Calculated properties

- trigonal BaCoIO6 (P-31c): r2SCAN+U E_form -1.4 eV/atom
- cubic Li2ZnGe (F-43m): DFT-PBE E_form -0.3 eV/atom
- monoclinic Li2Co2(PO4)(P2O7) (Cm): r2SCAN+U E_form -2.2 eV/atom
- tetragonal thallium(I) hexachloroosmate(IV) (Tl2OsCl6) (I4/mmm): r2SCAN+rVV10 E_form -1.0 eV/atom
- Rh3CuBe2 (P4/mmm): DFT-r2SCAN E_form -0.4 eV/atom
- trigonal CaLaAu2Ge2 (P-3m1): DFT-r2SCAN E_form -0.9 eV/atom
- Sr2NbO3N (Cmc21): DFT-HSE06 E_form -2.5 eV/atom
- orthorhombic RbAgH2 (Immm): DFT-r2SCAN E_form -0.1 eV/atom
- hexagonal ordered Cd0.1Zn0.9 (P-6m2): DFT-r2SCAN E_form 0.0 eV/atom
- cubic Rb2LiIrF6 (Fm-3m): DFT-r2SCAN E_form -2.6 eV/atom
- rhombohedral stannum indium sulfide (In4SnS8) (R3m): DFT-HSE06 E_form -0.6 eV/atom
- tetragonal MnRhIr (I4mm): DFT-r2SCAN E_form -0.3 eV/atom
- tetragonal calcium wolframate (CaWO4) (I41/amd): DFT-r2SCAN E_form -2.8 eV/atom; vs measured: CaWO4 (I41/a): formation enthalpy = -392.5 kcal/mol (298 K)
- RbZnSb (P-6m2): DFT-PBE E_form -0.4 eV/atom
- TaTeSe (P63mc): optB86b-vdW E_form -0.6 eV/atom
- 3R-silver nickel oxide (R-3m): DFT-r2SCAN E_form -0.8 eV/atom